Computed values

thallium triiodide (0 0 1) in Pnma, 9.6 Å thick film by PET-MAD-S 1.6 (machine-learned potential) -> surface energy γ 0.09 J/m²